Simulation summary

Boltzmann equation in r2SCAN+rVV10 predicts that TaCuS$_3$ (Pnma, no. 62) has a Wigner coherence term as a fraction of the total lattice thermal conductivity at 300 K (r2SCAN, Boltzmann transport) of 1.00 %, a max-to-min anisotropy ratio of the phonon thermal conductivity at 300 K from r²SCAN BTE calculations of 3.87, a smallest principal value of the lattice thermal conductivity tensor at 300 K from the Boltzmann transport equation with r²SCAN of 4.36 W/m-K, an average phonon linewidth-to-frequency ratio at 300 K from the Boltzmann transport equation with r2SCAN of 1.70 % and a Tr(κ$_L$)/3 at 300 K from DFT (r2SCAN) and the Boltzmann transport equation of 8.61 W/m-K.